Calculated properties

Pt on Al's site in wurtzite AlN (P63mc) (charge -2, spin 1/2, about C1 symmetry) was studied in DD-PBE0 on HSE06 geometries, where its spin population summed over all Al atoms equals 0.05 electrons, its spin population summed over all N atoms equals 0.32 electrons and its spin population summed over all Pt atoms equals 0.62 electrons.

Cl on O's site next to Ge on Al's site in alpha-Al2O3 (R-3c) (charge +1, spin 1/2, about C1 symmetry) was studied in HSE (remark: this charge is never the stable one), where its spin population summed over all Al atoms equals 0.02 electrons, its spin population summed over all Cl atoms equals 0.07 electrons, its spin population summed over all Ge atoms equals 0.39 electrons and its spin population summed over all O atoms equals 0.53 electrons.